DFT results

* Mo3O8 (P21): r2SCAN+U volume 16.1 Å³/atom
* silicon ditelluride (R3, No. 146), (11-20) surface plane: r2SCAN+rVV10 surface energy 0.36 J/m2